| Crystal | Space group | Case | Functional | Electronic density of states near the Fermi level (within about 0.2 eV) [states/eV per atom] |
|---|---|---|---|---|
| NbSn$_2$S$_6$ | #148 | - | DFT-r2SCAN | 0.253 |
| Sc$_4$TiN$_4$ | #87 | (1 0 0) surface plane, 7.0 Å thin film | WC | 0.478 |